Calculated properties

CCSD(T)//ωB97X-D3(BJ) gives the gas-phase dissociation TeH(NMe2) → TeH + NMe2 (remark: not checked against measurements) a bond cleavage energy at 0 K of 1.70 eV.
PBE0-D3(BJ)//ωB97X-D3(BJ) predicts that Br atom loss from gaseous RhBr2 to form RhBr (remark: not checked against measurements) has a bond cleavage energy at 0 K of 2.67 eV.
PBE0-D3(BJ)//ωB97X-D3(BJ) gives the gas-phase dissociation nHexNH2 → CH3CH2CH2CH2CH2CHNH2 + H (parent molecule: hexylamine) (remark: not checked against measurements) a bond cleavage energy at 0 K of 3.70 eV.
ωB97M-V//ωB97X-D3(BJ) gives the gas-phase dissociation InMe2(NCO) → InMe2 + NCO (remark: not checked against measurements) a bond cleavage energy at 0 K of 4.18 eV.
r2SCAN-D4//ωB97X-D3(BJ) gives the gas-phase dissociation SiH2(PMe3) → SiH2 + PMe3 (remark: not checked against measurements) a bond cleavage energy at 0 K of 1.93 eV.
PBE0-D3(BJ)//ωB97X-D3(BJ) predicts that the gas-phase dissociation SnMeI3 → SnMeI2 + I (remark: not checked against measurements) has a bond cleavage energy at 0 K of 2.54 eV.
ωB97M-V//ωB97X-D3(BJ) predicts that the loss of PH3 from W(CO)5(PH3) to give W(CO)5 in the gas phase (remark: not checked against measurements) has a bond cleavage energy at 0 K of 1.64 eV.
r2SCAN-D4//ωB97X-D3(BJ) gives the loss of SiCl3 from Ti(SiCl3)Cl3 to give TiCl3 in the gas phase (remark: not checked against measurements) a bond cleavage energy at 0 K of 1.79 eV.